First-principles data

Crystal, Space group, Theory, Remark, Formation energy [eV/atom]
monoclinic Ge2Sb2SeTe4, "Cm, no. 8", r2SCAN, -, -0.1
V3Se4, C2/m, RPA@PBEsol, doubtful: it includes the strain energy of another functional's geometry, -0.9